Calculated properties

With r2SCAN+rVV10, we obtain for TlSnCl3 (Cmcm) a calculated smallest direct gap including spin–orbit coupling (SOC) of 2.27 eV.